| formula | system | functional | remark | energy required for removal at the least strongly held site found, any ligands being taken from the surface [eV] |
|---|---|---|---|---|
| F-covered Ir(111) at a coverage of 15.7 F atoms/nm², starting from the clean surface | removal of one surface atom as IrF4(g), in-plane supercell area: 0.76 nm2 | rev-vdW-DF2//r2SCAN+rVV10 | not checked against measurements; an upper bound | 4.01 |